{"formula": "a-InGaZnO4", "case": "O atom (bonded to 1 Ga and 3 Zn; 2.26 Å from the defect) at an O vacancy holding two H (charge +2; as one H on metal and a hydroxyl; the missing O was bonded to 3 In and 1 Zn; nearest metals In at 2.0 Å, In at 2.3 Å, In at 2.4 Å, Zn at 2.4 Å and Zn at 3.0 Å)", "xc": "r2SCAN meta-GGA", "remark": "such values missed their lab check; a learned potential made the glass", "quadrupole coupling C_Q of ¹⁷O [MHz]": -2.61, "field-gradient asymmetry η": 0.40}